DFT results

We ran LAK on orthorhombic Ga8 Ir3 Lu3 (Immm) (r2SCAN-relaxed structure, a < b < c) and found that its G/A (ballistic) across (111) is 0.399 ×10¹⁵ S/m². We ran r2SCAN+SOC on tetragonal Ca1 P2 Rh2 (I4/mmm) (DFT-r2SCAN optimised crystal structure) and found that its G/A (ballistic) across (001) is 0.495 ×10¹⁵ S/m², its G/A (ballistic) across (100) is 0.286 ×10¹⁵ S/m², its G/A (ballistic) across (110) is 0.287 ×10¹⁵ S/m², its G/A (ballistic) across (101) is 0.319 ×10¹⁵ S/m² and its G/A (ballistic) across (111) is 0.306 ×10¹⁵ S/m². We ran LAK on β-NiH (DFT-r2SCAN optimised crystal structure) and found that its G/A (ballistic) across (001) is 1.10 ×10¹⁵ S/m², its G/A (ballistic) across (110) is 1.08 ×10¹⁵ S/m² and its G/A (ballistic) across (111) is 1.03 ×10¹⁵ S/m². We ran HSE06 hybrid DFT on B2 TiRe (DFT-r2SCAN optimised crystal structure) and found that its G/A (ballistic) across (001) is 1.22 ×10¹⁵ S/m², its G/A (ballistic) across (110) is 1.18 ×10¹⁵ S/m² and its G/A (ballistic) across (111) is 1.18 ×10¹⁵ S/m². We ran LAK on orthorhombic B4 Rh8 Zn5 (Cmmm) (geometry optimized at the r²SCAN level, axis convention c < a < b) and found that its G/A (ballistic) across (001) is 0.543 ×10¹⁵ S/m², its G/A (ballistic) across (100) is 0.378 ×10¹⁵ S/m², its G/A (ballistic) across (010) is 0.270 ×10¹⁵ S/m², its G/A (ballistic) across (110) is 0.360 ×10¹⁵ S/m², its G/A (ballistic) across (101) is 0.523 ×10¹⁵ S/m² and its G/A (ballistic) across (011) is 0.537 ×10¹⁵ S/m². When L12 Cu₃Au (DFT-r2SCAN optimised crystal structure) is calculated with HSE06 hybrid DFT, the G/A (ballistic) across (001) is 0.751 ×10¹⁵ S/m², the G/A (ballistic) across (110) is 0.810 ×10¹⁵ S/m² and the G/A (ballistic) across (111) is 0.818 ×10¹⁵ S/m². When Ca2Zn3Sn6 (Cmcm) (r2SCAN structure, axes c < a < b) is calculated with r2SCAN+SOC, the G/A (ballistic) across (001) is 0.199 ×10¹⁵ S/m², the G/A (ballistic) across (100) is 0.191 ×10¹⁵ S/m², the G/A (ballistic) across (010) is 0.123 ×10¹⁵ S/m², the G/A (ballistic) across (110) is 0.190 ×10¹⁵ S/m², the G/A (ballistic) across (101) is 0.195 ×10¹⁵ S/m² and the G/A (ballistic) across (011) is 0.196 ×10¹⁵ S/m². When Ni2Si (Pnma) is calculated with DFT (PBEsol) (remark: not checked against measurements), the G/A (ballistic) across (111) is 0.677 ×10¹⁵ S/m² and the orientation-averaged ballistic conductance per unit area is 0.664 ×10¹⁵ S/m². We ran r2SCAN meta-GGA on orthorhombic B1 Pd4 Sr1 (Pnma) (after r2SCAN structural relaxation, unit cell with b < a < c) and found that its G/A (ballistic) across (001) is 0.225 ×10¹⁵ S/m², its G/A (ballistic) across (100) is 0.413 ×10¹⁵ S/m², its G/A (ballistic) across (010) is 0.284 ×10¹⁵ S/m², its G/A (ballistic) across (110) is 0.342 ×10¹⁵ S/m², its G/A (ballistic) across (101) is 0.378 ×10¹⁵ S/m² and its G/A (ballistic) across (011) is 0.276 ×10¹⁵ S/m². We ran HSE06 hybrid DFT on orthorhombic Ba2 Ge4 Ir4 Mg1 (Cmcm) (after r2SCAN structural relaxation, unit cell with b < a < c) and found that its G/A (ballistic) across (001) is 0.268 ×10¹⁵ S/m², its G/A (ballistic) across (100) is 0.261 ×10¹⁵ S/m², its G/A (ballistic) across (010) is 0.0845 ×10¹⁵ S/m², its G/A (ballistic) across (110) is 0.157 ×10¹⁵ S/m², its G/A (ballistic) across (101) is 0.268 ×10¹⁵ S/m² and its G/A (ballistic) across (011) is 0.159 ×10¹⁵ S/m². When hexagonal Hf5 Sn3 (P6₃/mcm) (DFT-r2SCAN optimised crystal structure) is calculated with DFT (PBEsol), the G/A (ballistic) across (0001) is 0.362 ×10¹⁵ S/m², the G/A (ballistic) across (101̄0) is 0.229 ×10¹⁵ S/m², the G/A (ballistic) across (112̄0) is 0.228 ×10¹⁵ S/m² and the G/A (ballistic) across (101̄1) is 0.325 ×10¹⁵ S/m². When D022 NbPd3 (I4/mmm) is calculated with DFT (PBEsol) (remark: not checked against measurements), the G/A (ballistic) across (001) is 0.475 ×10¹⁵ S/m², the G/A (ballistic) across (100) is 0.596 ×10¹⁵ S/m², the G/A (ballistic) across (110) is 0.636 ×10¹⁵ S/m², the G/A (ballistic) across (101) is 0.570 ×10¹⁵ S/m², the G/A (ballistic) across (111) is 0.618 ×10¹⁵ S/m² and the orientation-averaged ballistic conductance per unit area is 0.568 ×10¹⁵ S/m². We ran r2SCAN meta-GGA on K2SnBi (Pbcm) (r2SCAN structure, axes c < a < b) (remark: without dispersion, so weakly bound layers or chains may lie too far apart) and found that its G/A (ballistic) across (111) is 0.117 ×10¹⁵ S/m². When hexagonal Nb1 Rh3 (P6₃/mmc) is calculated with RPBE (remark: not checked against measurements), the G/A (ballistic) across (0001) is 0.791 ×10¹⁵ S/m², the G/A (ballistic) across (101̄0) is 0.728 ×10¹⁵ S/m², the G/A (ballistic) across (112̄0) is 0.724 ×10¹⁵ S/m², the G/A (ballistic) across (101̄1) is 0.846 ×10¹⁵ S/m² and the orientation-averaged ballistic conductance per unit area is 0.800 ×10¹⁵ S/m². When B19 MoRh (Pmma) (r2SCAN structure, axes b < a < c) is calculated with r2SCAN meta-GGA (remark: the lattice has imaginary phonons at 295 K in one or more functionals), the G/A (ballistic) across (001) is 0.963 ×10¹⁵ S/m², the G/A (ballistic) across (100) is 1.08 ×10¹⁵ S/m², the G/A (ballistic) across (010) is 1.28 ×10¹⁵ S/m², the G/A (ballistic) across (110) is 1.30 ×10¹⁵ S/m², the G/A (ballistic) across (101) is 1.10 ×10¹⁵ S/m² and the G/A (ballistic) across (011) is 1.24 ×10¹⁵ S/m². We ran r2SCAN meta-GGA on TiAl3-type TaPd₃ (remark: not checked against measurements) and found that its G/A (ballistic) across (001) is 0.449 ×10¹⁵ S/m², its G/A (ballistic) across (100) is 0.504 ×10¹⁵ S/m², its G/A (ballistic) across (110) is 0.545 ×10¹⁵ S/m², its G/A (ballistic) across (101) is 0.491 ×10¹⁵ S/m², its G/A (ballistic) across (111) is 0.533 ×10¹⁵ S/m² and its orientation-averaged ballistic conductance per unit area is 0.501 ×10¹⁵ S/m². When tetragonal B2 Ge1 Mg2 Rh5 (P4/mbm) (DFT-r2SCAN optimised crystal structure) is calculated with r2SCAN meta-GGA, the G/A (ballistic) across (001) is 0.306 ×10¹⁵ S/m², the G/A (ballistic) across (100) is 0.225 ×10¹⁵ S/m², the G/A (ballistic) across (110) is 0.224 ×10¹⁵ S/m², the G/A (ballistic) across (101) is 0.300 ×10¹⁵ S/m² and the G/A (ballistic) across (111) is 0.295 ×10¹⁵ S/m². When EuGe2-type CaSi₂ (DFT-r2SCAN optimised crystal structure) is calculated with LAK, the G/A (ballistic) across (0001) is 0.125 ×10¹⁵ S/m², the G/A (ballistic) across (101̄0) is 0.179 ×10¹⁵ S/m², the G/A (ballistic) across (112̄0) is 0.177 ×10¹⁵ S/m² and the G/A (ballistic) across (101̄1) is 0.166 ×10¹⁵ S/m². When orthorhombic Pt5 Ti3 (Ibam) (r²SCAN geometry, a < c < b setting) is calculated with HSE06 hybrid DFT, the G/A (ballistic) across (111) is 0.379 ×10¹⁵ S/m². We ran LAK on hexagonal Ca1 Ga1 Sn1 (P6₃/mmc) (DFT-r2SCAN optimised crystal structure) and found that its G/A (ballistic) across (0001) is 0.0747 ×10¹⁵ S/m², its G/A (ballistic) across (101̄0) is 0.0725 ×10¹⁵ S/m², its G/A (ballistic) across (112̄0) is 0.0705 ×10¹⁵ S/m² and its G/A (ballistic) across (101̄1) is 0.0734 ×10¹⁵ S/m². We ran DFT (PBEsol) on tetragonal Bi1 La2 N1 (P4/nmm) (DFT-r2SCAN optimised crystal structure) (remark: without dispersion, so weakly bound layers or chains may lie too far apart; it has a gap, or nearly one, in some functional, so may be no metal) and found that its G/A (ballistic) across (001) is 0.0497 ×10¹⁵ S/m², its G/A (ballistic) across (100) is 0.0470 ×10¹⁵ S/m², its G/A (ballistic) across (110) is 0.0494 ×10¹⁵ S/m², its G/A (ballistic) across (101) is 0.0518 ×10¹⁵ S/m² and its G/A (ballistic) across (111) is 0.0523 ×10¹⁵ S/m². We ran r2SCAN+SOC on orthorhombic Ru1 Sc1 Si1 (Pnma) (after r2SCAN structural relaxation, unit cell with b < a < c) and found that its G/A (ballistic) across (001) is 0.514 ×10¹⁵ S/m², its G/A (ballistic) across (100) is 0.371 ×10¹⁵ S/m², its G/A (ballistic) across (010) is 0.657 ×10¹⁵ S/m², its G/A (ballistic) across (110) is 0.590 ×10¹⁵ S/m², its G/A (ballistic) across (101) is 0.465 ×10¹⁵ S/m² and its G/A (ballistic) across (011) is 0.642 ×10¹⁵ S/m². When orthorhombic Nb1 Re1 Si1 (Ima2) (geometry optimized at the r²SCAN level, axis convention c < a < b) is calculated with r2SCAN+SOC, the G/A (ballistic) across (111) is 0.199 ×10¹⁵ S/m². When orthorhombic B4 Rh1 Y1 (Pbam) (geometry optimized at the r²SCAN level, axis convention c < a < b) is calculated with r2SCAN+SOC, the G/A (ballistic) across (111) is 0.260 ×10¹⁵ S/m².